Within LDA, Br_{S} (next to 3 Sn) in monoclinic HfSnS2Se2 (space group C2/m) (site fraction 1/8) (remark: doubtful: it includes the strain energy of another functional's geometry) is found to have a substitutional energy of -0.37 eV.
A vanadium-on-Cr substitution in trigonal SrMnCr2O8 (space group P-3) (site fraction 1/6) was studied in PBEsol (remark: not the ground state), where its substitutional energy equals -1.71 eV.